First-principles data

Task: estimate the HSE06-D3(BJ)//r²SCAN+rVV10 result for the reaction O-SiCl3* + N2H4 → O-SiCl2(NHNH2)* + HCl (co-reactant's ligand exchange; following O-H* + SiCl4 → O-SiCl3* + HCl; the grafted Si is bonded to one O of the surface) on α-cristobalite SiO2(101) with 4.9 single silanols per nm² (1.63 nm² cell).
Answer: calculated E_LUMO − E_HOMO of the thin slab before the step (surface states counted) 7.69 eV, pre-reaction HOMO level of the slab relative to E_vac -9.15 eV, slab LUMO energy relative to vacuum before the reaction step -1.46 eV, calculated thin-slab band gap with surface states for the product surface after any gaseous product has desorbed 6.38 eV, vacuum-aligned highest occupied eigenvalue of the slab in the final state without any gas-phase product -7.59 eV and E_LUMO of the reacted slab vs. vacuum (any gas-phase product removed) -1.21 eV